Calculated properties

crystal; system; theory; remark; core-level O 1s binding-energy shift (relative to its element's mean in the defect-free film) [eV]
low-density a-InGaZnO4 model with ρ = 4.75 g·cm⁻³; "O atom (of a hydroxyl; neighbours Ga at 1.87 Å (which has 4 O), In at 2.19 Å (6 O), In at 2.60 Å (5 O); H at 0.993 Å; 0.99 Å from the defect) at interstitial H (charge +1; as a hydroxyl; nearest metals Ga at 2.3 Å, Ga at 2.6 Å, In at 2.7 Å, Ga at 2.9 Å and Ga at 3.1 Å)"; HSE06 ΔSCF on r2SCAN geometries; "a learned potential made the glass; includes a lasting rearrangement of the glass; without the cell's charged background, about 0.2 eV higher per unit of positive charge"; 1.81